First-principles data

When Li11AgZr4Nb4Te8O48 (P1) is calculated with r²SCANh, the net magnetic moment μ is 0.00 μB per atom. We ran DFT-r2SCAN on ScIn₂O₂ (P3̄m1, #164) and found that its net magnetic moment μ is 0.00 μB per atom. When KZr₄O₂N₃ (R3̄m, #166) is calculated with DFT-r2SCAN, the net magnetic moment μ is 0.00 μB per atom. We ran DFT-r2SCAN on BiAu₃O₆ (R3m, #160) and found that its net magnetic moment μ is 0.00 μB per atom.